LaNiSb (P6<sub>3</sub>/mmc), silicon replacing antimony (SiSb), 1 in 8
functional: PBEsol
substitution energy: 0.5 eV

Co<sub>2</sub>Pt<sub>2</sub>Ni<sub>3</sub> (P-1)
functional: MACE-MPA-0 (machine-learned potential)
volume: 12 Å³/atom

Mg<sub>2</sub>TaPt<sub>3</sub> (P4/mmm)
functional: PBEsol
remark: without LO-TO splitting
top optical phonon: 311 cm-1

AlSiO<sub>3</sub> (P-31m)
functional: PBEsol+D3
mean electron mass: 1.18 m_e

(1 0 0)-oriented Sc<sub>2</sub>Cu<sub>2</sub>Zn surface (P4/mbm), 7.0 Å film
functional: PBEsol
work function: 3.5 eV

(10-10)-oriented CaTaN<sub>2</sub> surface (R-3m), 5.4 Å film
functional: HSE06
density of states within about 0.2 eV of the Fermi level: 0.222 states/eV per atom

InGa<sub>5</sub>N<sub>5</sub>Sb (P3m1), phosphorus replacing nitrogen (PN) (site 3 of 5), 1 in 15
functional: SOGGA
density of states within about 0.4 eV of the Fermi level: 0.129 states/eV per atom

(0 1 0)-oriented Y<sub>6</sub>C<sub>2</sub>NTe<sub>3</sub> surface (C2/m), 5.6 Å film
functional: SOGGA
work function: 3.3 eV

(0 0 1)-oriented TaNb<sub>5</sub>Mo<sub>6</sub> surface (Immm), 20.3 Å film
functional: rev-vdW-DF2
work function: 4.6 eV

Ga<sub>7</sub>As<sub>5</sub>Sb<sub>2</sub> (P1), neutral gallium on the arsenic site (GaAs) (site 3 of 5), 28-atom cell
functional: r²SCAN
mean outward shift of the defect site's first shell of neighbours: -0.028 Å
largest shift of a host atom: 0.100 Å

Sb2AsSe2 (C2/m), P substituting for Sb (3-fold site), 1 in 12
functional: HSE06+D3(BJ)
remark: doubtful: it includes the strain energy of another functional's geometry
substitution energy: 0.5 eV

(0001)-oriented Zn<sub>4</sub>Al<sub>3</sub> surface (P6<sub>3</sub>/m), 6.9 Å film
functional: HSE06
work function: 4.1 eV

ordered Sn<sub>0.2</sub>Ge<sub>0.8</sub>S<sub>0.2</sub>Te<sub>0.4</sub>Se<sub>0.4</sub> (Pm)
functional: PET-OMat-S (machine-learned potential)
energy of formation: -0.2 eV/atom

Ca<sub>2</sub>MnO<sub>4</sub>, slab cut parallel to the (010) plane, about 14 Å thick (on the ordered crystal's own axes), with Pb for the outermost Ca
functional: LDA
ionization energy: 4.9 eV

Cd<sub>4</sub>OSe<sub>3</sub> (Pmn2<sub>1</sub>)
functional: r²SCAN
energy of formation: -0.8 eV/atom

LaSn (Cmcm)
functional: HSE06
calculated band gap: 0.0 eV